Simulation summary

a-In–Ga–Zn–O with cation ratio In:Ga:Zn = 1:2:1, O atom (bonded to 1 In and 2 Ga at 1.88 to 2.15 Å), defect-free quenched configuration #8 / HSE06 on r²SCAN geometries (remark: such values missed their lab check; a learned potential made the glass) / quadrupole coupling C_Q of ¹⁷O -4.24 MHz